Calculated properties

Q: What does r²SCAN give for a neutral Ni vacancy in nickeline (NiAs) in P63/mmc (32-atom cell)?
A: The DOS near EF (about ±0.4 eV) is 0.534 states/eV per atom.

Q: What does PET-MAD-S 1.6 (machine-learned potential) give for the C49 TiSi₂(001) surface in Cmcm (7.1 Å film)?
A: The surface energy σ is 1.86 J m-2.

Q: What does PBE+D3(BJ) give for rhombohedral ScSbSe₂Te in R3m?
A: The me* is 0.56 m_e.

Task: estimate the GGA-PBEsol result for a neutral native Si interstitial (Siᵢ) in rhombohedral FePtSi₄ in R3̄m (24-atom cell, from the pure elements).
Answer: energy of formation 2.24 eV

Q: What does LDA give for the trigonal InGaAlAs₃(112̄0) surface in P3m1 (6.1 Å film)?
A: The ionisation energy is 5.31 eV.

Q: What does HSE06@PBE give for the orthorhombic Ta₂O₅(010) surface in Cmmm (19.7 Å film)?
A: The calculated band gap is 2.91 eV.
Measurements on bulk Ta2O5 (phase not stated) find a band gap of 4.0 eV (approximate).

Task: estimate the optB86b-vdW result for the orthorhombic RuSeTe(100) surface in Pmn2₁ (7.9 Å film).
Answer: calculated band gap 0.00 eV

Q: What does MACE-MPA-0 (machine-learned potential) give for the cubic W(110) surface in Im3̄m (4.5 Å film)?
A: The surface energy σ is 3.12 J m-2.
Experiment gives W (Im-3m) a mean surface energy of 2.8 J/m² (solid-vapor surface).

Task: estimate the GGA-PBEsol result for a neutral Ga vacancy in Ga2Al2PAs3 in P-4m2 (under +0.5% of biaxial strain in the (001) plane (on the ordered crystal's own axes), 32-atom cell, from the pure elements).
Answer: energy of formation 3.47 eV

Q: What does r²SCAN give for rhombohedral GaAl₃O₆ in R3?
A: The lattice constant a is 4.817 Å and the lattice constant c is 13.10 Å.

Task: estimate the GGA-PBEsol result for the (100) surface of Au3CuSn4 in C2/m (10.8 Å film).
Answer: work function Φ 4.61 eV

Q: What does HSE06@PBE give for an ultrathin sheet of rhombohedral GeBiSbTe₄ in R3m (1 layer)?
A: The calculated lowest direct band-gap energy E_dir is 0.910 eV.
As measured, bulk GeBiSbTe4 (trigonal, R-3m) has a band gap of 0.2 eV.

Q: What does GGA-PBEsol give for the tetragonal RhCuAl₄(100) surface in I422 (8.9 Å film) (remark: doubtful)?
A: The DOS near EF (about ±0.2 eV) is 0.396 states/eV per atom.

Q: What does GGA-PBE give for rock-salt SrSe in Fm-3m?
A: The Voigt–Reuss–Hill shear modulus is 27.92 GPa, the Young's modulus (Voigt–Reuss–Hill average) is 68.38 GPa, the elastic modulus C11 is 93.03 GPa, the elastic modulus C12 is 15.49 GPa, the elastic modulus C44 is 22.36 GPa and the νH is 0.224.

Task: estimate the GGA-PBEsol result for the zinc-blende CdO(110) surface (9.0 Å film) (remark: doubtful).
Answer: smallest interatomic separation 2.066 Å

Q: What does optB86b-vdW give for the rutile TiO₂(100) surface (9.3 Å film) (remark: doubtful: it includes the strain energy of another functional's geometry)?
A: The surface energy σ is 1.02 J m-2.
As measured, TiO2 (rutile, P42/mnm) has a mean surface energy of 2.2 J/m² (anhydrous surface).

Q: What does PET-OMat-S (machine-learned potential) give for orthorhombic NbWMo₂ in Cmmm?
A: The mean atomic volume is 16.4 Å³/atom.

Task: estimate the PET-OMAD-S (machine-learned potential) result for monoclinic HfSi₂N₄ in Pm.
Answer: mean atomic volume 12.2 Å³/atom

Q: What does GGA-PBEsol give for monoclinic Co₂PdNi₄ in C2/m?
A: The magnetic moment per atom is 0.92 μB/atom.

Task: estimate the GGA-PBEsol result for a neutral In vacancy in ScInN2 in R-3m (28-atom cell).
Answer: average displacement of first-nearest-neighbor atoms away from the defect site 0.131 Å and greatest distance moved by any host atom 0.131 Å

Task: estimate the HSE result for a neutral S monovacancy (V_S) in a sheet of PtS₂ (under +2% of biaxial strain in its plane, 36-atom cell) (remark: doubtful).
Answer: CBM depth below vacuum 4.91 eV

Task: estimate the SevenNet-l3i5+D3(BJ) (machine-learned potential) result for Bi2Sb2SeTe5 in Cm.
Answer: lowest zone-center optical phonon frequency (negative if imaginary) 20.34 1/cm

Task: estimate the HSE06@PBE result for the (11-20) surface of Li3LaCSe in P3m1 (10.1 Å film).
Answer: CBM depth below vacuum 1.69 eV

Q: What does r²SCAN give for the tetragonal TaSiAs(100) surface in P4/nmm (5.2 Å film)?
A: The work function Φ is 4.76 eV.

Task: estimate the GGA-PBEsol result for the (001) surface of Ni3Al4 in C2/m (4.5 Å film).
Answer: average distance from each atom to its closest neighbor 2.379 Å, z_max − z_min of the slab's atomic positions 2.861 Å and smallest interatomic separation 2.370 Å

Q: What does r²SCAN+rVV10 give for rhombohedral ScGaO₃ in R3̄?
A: The maximum phonon frequency at Γ (simulation cell) is 683.9 1/cm.

Q: What does WC give for the hexagonal ScAuGe(112̄0) surface in P6₃mc (6.5 Å film) (remark: doubtful: it includes the strain energy of another functional's geometry)?
A: The surface energy σ is 1.60 J m-2.

Q: What does GGA-PBEsol give for Mg substituting for Li (Mg_Li) in ferroelectric LiTaO₃ in R3c (1 in 8)?
A: The lattice constant a is 5.163 Å, the lattice constant c is 13.83 Å, the mean dopant–neighbour distance over the 6 closest atoms is 2.117 Å and the relative change in volume per atom is 1.108 %.

Task: estimate the r²SCAN result for a neutral B monovacancy (V_B) in a sheet of BAs (32-atom cell).
Answer: work function Φ 5.25 eV

Q: What does GGA-PBEsol give for La substituting for Y (La_Y) in C15 YRh₂ (25% La)?
A: The DOS near EF (about ±0.4 eV) is 0.698 states/eV per atom.

Q: What does GGA-PBEsol give for tetragonal CsKH₂F₄ in I422 (under +1.6% of biaxial strain in the (001) plane)?
A: The lattice constant a is 6.020 Å and the lattice constant c is 7.241 Å.

Q: What does GGA-PBE give for the monoclinic Rh₃Ni₂(100) surface in C2/m (11.3 Å film)?
A: The work function Φ is 4.81 eV.